CuZrF6 (I4/mmm) by r²SCAN -> volumetric mass density 3.42 g cm⁻³, formation energy with respect to competing phases 51 meV atom⁻¹, cohesion energy 5.02 eV/atom